Simulation summary

silicon [Fd-3m], ordered alloy with nitrogen at a site fraction x = 1/16 on the silicon sublattice, Si15N (R3m), uncharged cell, pure shear stress on (111) along [11-2], other stresses zero; HSE06 on r2SCAN geometries (remark: the structure may change to another form before the highest stress; the cell distorts with no load, and only one orientation of that was followed; on a coarse k-mesh that may miss the band edges); band gap at the r2SCAN peak stress (highest occupied to lowest unoccupied level, zero if the solute adds carriers): 0.00 eV
amorphous Ga-Zn oxide (Ga:Zn = 2:1), O atom (bonded to 2 Ga; 3.47 Å from the defect) at interstitial H (charge -1; as a hydroxyl; nearest metals Zn at 2.3 Å, Ga at 2.5 Å, Ga at 3.1 Å, Zn at 3.4 Å and Ga at 3.4 Å); r2SCAN (remark: not checked against measurements; a learned potential made the glass; metals trap two of the electrons; without the cell's charged background, about 0.2 eV higher per unit of positive charge; with the core hole its sign may differ); initial-state oxygen 1s core-electron binding energy minus its mean value in the film without defects: -0.47 eV; initial-state chemical shift of the O 1s XPS binding energy from the same atom's defect-free value: -0.16 eV
α-cristobalite SiO2(101) with 4.9 single silanols per nm², etch step (*O)SiF2(CH3) + HF(g) + H2O(g) → *OH + H2O(g) + SiF3(CH3)(g) (HF breaking the last Si-O back bond, with H2O as the proton's relay), 1.63 nm² cell; HSE06-D3(BJ)//r2SCAN+rVV10 with a CCSD(T) cluster correction (remark: not checked against measurements); simultaneous adsorption energy of both reactant molecules (below zero when bound): -1.24 eV; overall reaction energy (isolated reactants to isolated products): 0.06 eV; E(adsorbed products) − E(separated reactants): -0.93 eV; energy change on desorption of both gaseous product molecules: 0.99 eV
amorphous In-Zn-O with In:Zn = 1:5, Zn atom (bonded to 4 O; 3.77 Å from the defect) at an O vacancy with one H 2.2 Å away (charge -1; as H on metal; the missing O was bonded to 4 Zn; the metals nearest to the vacant site are Zn at 1.6 Å, Zn at 1.6 Å, Zn at 1.9 Å, Zn at 2.3 Å and Zn at 3.4 Å); HSE06 on r2SCAN geometries (remark: such values missed their lab check; a learned potential made the glass; it may ionize in a larger cell; metals trap two of the electrons, and in HSE06 such forms are almost never as stable as charge +1; the sign means little, as η is near 1); electric quadrupole interaction constant C_Q(⁶⁷Zn): -25.6 MHz